{"formula": "orthorhombic Pca2₁ HfO2", "case": "(001) film at 0% biaxial strain, single domain, axis 1 the long one and 3 along the polarization as counted from fluorite", "xc": "PBEsol", "remark": "not checked against measurements", "elastic constant C44 [GPa]": 92, "elastic constant C55 [GPa]": 93, "elastic constant C66 [GPa]": 135}
{"formula": "short-circuited Ta(111)/wurtzite Al0.67Sc0.33N(0001)/Ta(111) capacitor", "case": "8 cation planes thick, ordered alloy with zigzag chains of the rarer cation, bcc Ta strained to fit the film, single domain, at the interface that the polarization points away from", "xc": "r²SCAN+rVV10", "remark": "not checked against measurements; the electrode is strained by up to 5.3%; an electrode reconstructed; an interface reacted", "areal density of contacts from the film's Sc to the electrode's Ta [per nm²]": 12.1, "shortest length of contacts from the film's Sc to the electrode's Ta [Å]": 3.05, "mean length of contacts from the film's Sc to the electrode's Ta [Å]": 3.34}
{"formula": "amorphous form of InGaZnO4", "case": "O atom (bonded to 1 In and 2 Ga; 3.00 Å from the defect) at interstitial H (charge -1; as a hydroxyl; nearest metals Ga at 2.5 Å, Zn at 2.7 Å, In at 3.0 Å, In at 3.2 Å and Zn at 3.6 Å)", "xc": "HSE06 on r²SCAN geometries", "remark": "such values missed their lab check; a learned potential made the glass; metals trap two of the electrons, and in HSE06 such forms are almost never as stable as charge +1; includes a lasting rearrangement of the glass", "quadrupole coupling C_Q of ¹⁷O [MHz]": 5.74}
{"formula": "the gas-phase reaction GaH2(NiPr2) → GaH3 + iPrN=CMe2", "xc": "ωB97M(2)//PBE0-D3(BJ)", "remark": "not checked against measurements", "activation enthalpy at 298 K (one step) [kJ/mol]": 134.6}
{"formula": "a-Si3N4 surface bearing 4.3 NH2 groups and 4.3 NH groups per nm²", "case": "reaction N-H* + MoOF4 → N-MoF4(OH)*, 1.16 nm² cell, gas at 10 Pa", "xc": "transition-state theory on HSE06-D3(BJ)//r²SCAN+rVV10", "remark": "r2SCAN+rVV10 missed its lab check on sticking probabilities; a higher saddle may lie on the way; an electron probably moves on adsorption; its edge-sharing tetrahedra may be unusually reactive; one patch of a glass that a learned potential made; the saddle may be that of another motion; the slab has a lower form; with estimated vibrations", "log10 of the rate constant of the reaction from the adsorbed state in s⁻¹ (250 °C)": -0.9}
{"formula": "zinc-blende InAs", "sg": "F-43m", "case": "B on In's site, with the pure elements as reservoirs", "xc": "HSE06", "remark": "not checked against measurements", "formation energy with Fermi level in mid gap [eV]": 2.08, "most stable charge with Fermi level in mid gap [e]": 0.00, "formation energy with Fermi level at valence band top (charge 0) [eV]": 2.08}
{"formula": "the reaction CH3CH* → CH3* + CH* on Mo(321)", "xc": "r²SCAN+rVV10//rev-vdW-DF2", "remark": "the same calculation in rev-vdW-DF2 missed its lab check", "activation barrier from the adsorbed reactant [eV]": 0.82}
{"formula": "hafnon (hafnium silicate)", "case": "As interstitial, in the lowest form on its migration path", "xc": "PBEsol", "remark": "a rival form or path lies close; not checked against measurements", "relaxation volume (charge -1, Fermi level at the valence band top) [Å³]": 16.3, "relaxation volume (charge -1, Fermi level at the conduction band bottom) [Å³]": 12.6}
{"formula": "AgCa", "sg": "Cmcm", "case": "axes a < c < b", "xc": "r²SCAN + Boltzmann transport with electron-phonon scattering", "remark": "this method missed its lab check on Hall coefficients for a constant mean free path", "ordinary weak-field Hall coefficient at 295 K (negative if electron-like) (field along a) [×10⁻¹⁰ m³/C]": -1.09, "ordinary weak-field Hall coefficient at 295 K (negative if electron-like) (field along b) [×10⁻¹⁰ m³/C]": -0.495, "ordinary weak-field Hall coefficient at 295 K (negative if electron-like) (field along c) [×10⁻¹⁰ m³/C]": -1.08, "ordinary weak-field Hall coefficient at 295 K (negative if electron-like) (averaged over directions) [×10⁻¹⁰ m³/C]": -0.888, "phonon-limited Hall mobility at 295 K (from the means over directions) [cm²/(V s)]": 8.1}
{"formula": "N_O in amorphous In-Ga-Zn-O (In:Ga:Zn = 3:2:1)", "case": "at an O site originally bonded to Ga at 1.84 Å, In at 2.08 Å, In at 2.11 Å", "xc": "DD-PBE0", "remark": "a learned potential made the glass; not checked against measurements, and a related check on crystals missed; a single hole may be bound too weakly; one site in one model", "effective correlation energy U [eV]": 0.36}
{"formula": "ZrO2:C (12.5 cat%) in the monoclinic P21/c phase", "case": "stress-free, one quasi-random Zr28C4O64 cell", "xc": "HSE06", "remark": "not checked against measurements", "mean optical permittivity": 4.17}
{"formula": "interstitial O at the (113) twin boundary in C54 TiSi2", "case": "one solute atom per 0.72 nm², with a the shortest axis and c the longest", "xc": "RPBE", "remark": "not checked against measurements; the fracture surfaces are metastable", "Rice-Wang change in the work of separation per solute atom (negative if embrittling) (solute left where the cleavage finds it) [eV]": -1.31}